{"formula": "Si(100)-2×1 fully covered by Cl-Si-Si-Cl dimers", "case": "one impact of a neutral 25 eV Kr atom, incident along the normal, aimed at a point 0.1 Å from the highest Si atom, on a line that passes 0.75 Å from Cl 1.9 Å above the top and 0.10 Å from Si at the top, slab at 0 K, depths below the host's highest atom, negative above it", "xc": "r2SCAN molecular dynamics", "remark": "one trajectory, not a mean", "kinetic energy of the slab (at 1.3 fs) [eV]": 0.00, "kinetic energy of the slab (at 9.8 fs) [eV]": 0.00, "kinetic energy of the slab (at 18.5 fs) [eV]": 0.02, "kinetic energy of the slab (at 27.4 fs) [eV]": 0.72, "kinetic energy of the slab (at 33.6 fs) [eV]": 3.76, "kinetic energy of the slab (at 40.3 fs) [eV]": 9.76}